Calculated properties

With r²SCAN+rVV10, we obtain for a Pt_Bi⁰ center in half-Heusler LaPtBi (24-atom cell, from the pure elements) (remark: doubtful: it includes the strain energy of another functional's geometry) a defect formation energy of 1.95 eV. With optB88-vdW, we obtain for an Al_As⁰ center in Ti₄AlC₂As (space group P6̄m2) (32-atom cell, from the pure elements) (remark: doubtful: it includes the strain energy of another functional's geometry) a defect formation energy of 0.84 eV. Calculations on a Vac_Ga⁰ center in Sc₃AlGa₂N₆ (space group C2/m) (36-atom cell, from the pure elements) with PET-MAD-S 1.6+D3(BJ) (machine-learned potential) yield a defect formation energy of 6.37 eV. Calculations on a Cuᵢ⁰ center in 3R-CuInO₂ (under -2% of biaxial strain in the (0001) plane, 28-atom cell, from the pure elements) with PBE yield a defect formation energy of 2.20 eV. With PBE, we obtain for a neutral Ge vacancy (site 7 of 8) in Ge2Si (space group P3m1) (36-atom cell, Si-rich) a defect formation energy of 3.06 eV. With PBEsol, we obtain for a Vac_Li⁰ center in LiSr₄Mg (space group I422) (24-atom cell, from the pure elements) a defect formation energy of 0.41 eV. Calculations on a Gaᵢ⁰ center in ordered In₀.₈Ga₀.₂P (space group Cm) (30-atom cell, from the pure elements) with LDA (remark: doubtful: it includes the strain energy of another functional's geometry) yield a defect formation energy of 2.27 eV. Calculations on a Vac_N⁰ center in sinoite (Si₂N₂O) (30-atom cell, from the pure elements) with LAK (remark: doubtful: it includes the strain energy of another functional's geometry) yield a defect formation energy of 6.06 eV. Calculations on a Sr_Ba⁰ center in ordered Sr₀.₅Ba₀.₅H₂ (space group P4/mmm) (24-atom cell, from the pure elements) with PBE yield a defect formation energy of -0.14 eV. Calculations on a Vac_N⁰ center (next to 3 Ti and 3 Zr) in ordered Zr₀.₅Ti₀.₅N (space group R3̄m) (32-atom cell, from the pure elements) with PET-OMat-S (machine-learned potential) yield a defect formation energy of 2.92 eV. Calculations on a neutral Te vacancy in Zr2S3Te (space group P3m1) (24-atom cell, from the pure elements) with LDA (remark: doubtful: it includes the strain energy of another functional's geometry) yield a defect formation energy of 1.09 eV. Calculations on a Vac_N⁰ center (site 2 of 8) in ordered Ge₁.₅Si₁.₅N₄ (space group Pm) (28-atom cell, from the pure elements) with PBEsol (remark: doubtful: it includes the strain energy of another functional's geometry) yield a defect formation energy of 3.92 eV.